{"compound": "MgZn2N2", "space_group": "P-3m1", "system": "(0001) surface", "method": "r2SCAN+rVV10", "surface formation energy [J/m^2]": 0.94}
{"compound": "TaYSr2O6", "space_group": "No. 225", "method": "DFT-r2SCAN", "K_0 [GPa]": 153}
{"compound": "SnZn2PbN4", "space_group": "No. 31", "method": "DFT-HSE06", "HSE06 BTE lattice thermal conductivity κ_L in the best-conducting direction at 300 K [W m-1 K-1]": 34.83}
{"compound": "GaMo5C2 (011) surface", "space_group": "No. 71", "method": "DFT-r2SCAN", "vacuum work function [eV]": 4.12}
{"compound": "beta-MnB", "method": "Meep, on r2SCAN", "dense-line contrast of the mask [%]": 96.2, "two-pitch best-focus delta of the mask [nm]": 6.2}
{"compound": "SnZn3Cs2P4", "space_group": "No. 21", "method": "r2SCAN+rVV10", "net spin moment [μ_B/atom]": 0.00}
{"compound": "Ta3Ti", "space_group": "No. 38", "method": "DFT-r2SCAN", "width of the photon-energy range with indefinite permittivity [eV]": 0.00, "chroma": 7, "L*": 73.4, "CIE a*": 7, "CIELAB b*": 1, "lowest of the three principal plasma energies [eV]": 4.86}
{"compound": "AlScCO", "space_group": "No. 186", "method": "BSE on r2SCAN", "C K-edge linear dichroism [Mb]": 1.40, "BSE core-exciton binding energy of the first C K-edge peak [eV]": -0.7}
{"compound": "Bi2WO6", "space_group": "Pca21", "method": "DFT-r2SCAN", "largest e_33 over all crystal orientations [C/m2]": 4.29, "largest d_33 over all crystal orientations [pC/N]": 47.0, "maximum piezoelectric voltage constant g_33 [mV m/N]": 88.4, "largest shear component of the piezoelectric tensor d_ij [pC/N]": 83.6, "piezoelectric d coefficient for hydrostatic loading [pC/N]": 46.2, "maximum electromechanical coupling coefficient k_t² [%]": 36.4}
{"compound": "Bi5Pd3Sr2 (101) surface", "space_group": "No. 72", "method": "r2SCAN+rVV10", "vacuum work function [eV]": 3.95}
{"compound": "K3CuC4N4", "space_group": "No. 161", "method": "DD-RSH-CAM with spin-orbit coupling", "computed band gap E_g [eV]": 8.23}
{"compound": "CdNi2Sc6", "space_group": "No. 71", "method": "DFT-r2SCAN", "ΔE_f [eV/atom]": -0.30}
{"compound": "SnCs2Br6 (111) surface", "space_group": "No. 225", "method": "DFT-r2SCAN", "VBM depth below vacuum [eV]": 6.57}
{"compound": "perovskite MnVO3", "space_group": "Pnma", "method": "DFT-r2SCAN", "average volume per atom [Å³/atom]": 9.8}
{"compound": "MoSn2O6 (023) surface", "space_group": "No. 65", "method": "DFT-r2SCAN", "surface formation energy [J/m^2]": 0.83}
{"compound": "Ruddlesden-Popper SnBa2O4", "method": "Boltzmann equation in r2SCAN", "r2SCAN BTE coherent share of κ_lat at 300 K [%]": 3.49, "κ_L anisotropy (max/min) at 300 K from the r²SCAN phonon BTE": 1.34, "lowest principal lattice thermal conductivity at 300 K from the phonon Boltzmann equation with r2SCAN force constants [W m-1 K-1]": 5.01, "mean relative phonon linewidth at 300 K (BTE, r2SCAN) [%]": 2.33, "average κ_L at 300 K (BTE, r2SCAN) [W m-1 K-1]": 6.13}
{"compound": "Pd7Np", "space_group": "No. 225", "method": "DFT-PBEsol", "D_calc [g/cm³]": 13.09, "energy above the convex hull of competing phases [meV/atom]": 14, "density of states at the Fermi level [per eV per atom]": 1.80}
{"compound": "Ni5YGe3", "space_group": "No. 62", "method": "r2SCAN, quasi-harmonic to first order", "average linear CTE at 300 K (r2SCAN) [ppm/K]": 11.5, "average linear thermal expansion coefficient from 300 to 1000 K calculated with r2SCAN [ppm/K]": 12.2, "thermodynamic Gruneisen parameter γ_th at T = 300 K from the r2SCAN meta-GGA": 1.88, "α_V B_T (300 K, r²SCAN) [MPa/K]": 5.36}
{"compound": "YC", "space_group": "No. 12", "method": "DFT-r2SCAN", "intrinsic (phonon-limited) resistivity along the easy transport direction at 300 K [μΩ-cm]": 45.52}
{"compound": "rock-salt LaO", "space_group": "Fm-3m", "method": "r2SCAN+rVV10", "shear modulus [GPa]": 68, "Young modulus [GPa]": 175}
{"compound": "Sc6IrO12", "space_group": "R-3", "method": "DFT-r2SCAN", "MFP below which phonons contribute 50% of κ_lat at 300 K (r²SCAN, BTE) [nm]": 51.8, "4ph scattering rate Γ_4ph normalised by the total rate for heat-carrying modes at 300 K (BTE with r2SCAN force constants) [%]": 15.5}
{"compound": "Sc2KF7", "space_group": "No. 65", "method": "HSE06 with independent particles", "HSE06 Abbe number": 84.2, "electronic contribution to the relative permittivity from HSE06 bands at the independent-particle level": 2.15, "HSE06 absorption coefficient at 193 nm [per μm]": 0}
{"compound": "Fe2CuNa3O6", "space_group": "No. 12", "method": "r2SCAN+U", "ΔE_f [eV/atom]": -1.56}
{"compound": "WCe6O12", "space_group": "No. 148", "method": "DFT-r2SCAN", "remark": "the magnetic order is undecided", "net spin moment [μ_B/atom]": 0.32}
{"compound": "Ti12Zr6O (11-20) surface", "space_group": "No. 166", "method": "DFT-r2SCAN", "surface formation energy [J/m^2]": 1.88}
{"compound": "AlW2Si3", "space_group": "No. 99", "method": "DFT-PBEsol", "intrinsic resistivity at 300 K [μΩ-cm]": 22.7}
{"compound": "CdLaCsTe3 (130) surface", "space_group": "No. 63", "method": "r2SCAN+rVV10", "surface formation energy [J/m^2]": 0.36}
{"compound": "La5Ni2Al3", "space_group": "Cmcm", "method": "DFT-r2SCAN", "average volume per atom [Å³/atom]": 25.6}
{"compound": "CuSe2", "space_group": "Pnnm", "method": "DFT-r2SCAN", "clean-limit London penetration depth (r2SCAN, with any spin-orbit correction) [nm]": 50, "r2SCAN superconducting coherence length in the clean limit, including any spin-orbit correction [nm]": 1127, "r2SCAN λ⟨ω²⟩ with spin-orbit correction where applied [meV²]": 90, "logarithmic average phonon frequency ω_log in r2SCAN, including any spin-orbit correction [meV]": 11.6, "depairing current density J_d of the defect-free crystal [MA/cm²]": 3.5}
{"compound": "GaNiHf", "space_group": "No. 189", "method": "DFT-r2SCAN", "average volume per atom [Å³/atom]": 15.1}
{"compound": "skutterudite Ir2Sn3S3", "method": "DFT-r2SCAN", "K_0 [GPa]": 114}
{"compound": "PtSrGe", "space_group": "No. 198", "method": "DFT-r2SCAN", "ratio of the second-largest to the largest principal plasma energy": 1, "total solar absorptance of a smooth, flat surface [%]": 50, "light transmittance τ_v of a layer of thickness 10 nm under daylight illumination [%]": 30, "quasi-static Q_LSPR (−ε_1/ε_2) at 633 nm": 0.00, "spectral reflectance at 633 nm [%]": 51, "variation of reflectance R with polarisation at 633 nm [points]": 0}